First-principles data

crystal & symmetry & functional & computed bandgap energy [eV] \\
\hline
CdCu₂O₃ & Cmmm & HISS & 0.00 \\